Calculated properties

Q³ α-cristobalite SiO2(101) surface (4.9 SiOH nm⁻²), band of the rock of CH3 bonded to Si (mixed with the antisymmetric Si-C stretch of CH3 bonded to Si; the 2nd highest in wavenumber of 3 such; 2 modes per cell) at the reacting site before the step O-SiMe3* + HfCl4 → O-HfCl3* + SiMe3Cl (earlier: SiMe3(NMe2) binds at O-H and loses NMe2 as HNMe2), 1.6 nm² cell
functional: rev-vdW-DF2
remark: such values missed their lab check in r2SCAN+rVV10
intensity-weighted mean harmonic frequency: 748 1/cm